Simulation summary

ScNb<sub>2</sub>Zn (P4/mmm)
functional: PET-OMat-S (machine-learned potential)
remark: doubtful: the cell is unstable against strain in DFT
bulk modulus: 116 GPa

Hf<sub>2</sub>Au<sub>3</sub>Zn (P4mm)
functional: DFT (PBEsol)
remark: without LO-TO splitting
highest zone-center phonon frequency: 163 cm-1

RbCl<sub>2</sub>F (P4/mmm), +1% uniaxial strain along [100], other dimensions held
functional: DFT (LDA)
remark: without LO-TO splitting
highest zone-center phonon frequency: 451 cm-1

Li<sub>2</sub>TlAsI<sub>6</sub> (R-3)
functional: AK13
mean electronic relative permittivity: 4.590
long-wavelength refractive index (mean over directions): 2.142

Pt2Mo-type MoNi2 (Immm)
functional: DFT (LDA)
formation energy: -0.13 eV/atom

Zr<sub>2</sub>RuSi<sub>2</sub> (Immm), +1% uniaxial strain along [001], other dimensions held
functional: hybrid DFT (HSE06)
lowest optical phonon at the zone centre (negative if imaginary): 146.7 cm⁻¹

CoNi2 (I4/mmm), +0.5% biaxial strain in the (001) plane
functional: EAM (force field)
remark: without LO-TO splitting
highest zone-center phonon frequency: 263 cm-1

AgAlO<sub>2</sub> (P6<sub>3</sub>/mmc), +3% uniaxial strain along [0001]
functional: MS-PBEl
energy relative to the unstrained cell: 12.57 meV/atom
uniaxial stress, positive in tension: 11.84 GPa